compound & symmetry & system & method & volume [Å³/atom] \\
\hline
Al3Ni & Pmmm & (010) in-plane biaxial strain of -0.8% & r²SCAN & 13.6 \\